trigonal MgMnTe₂ in No. 164 was studied in SCAN (remark: not the ground state), where its largest spin moment on one atom equals 4.410 μB.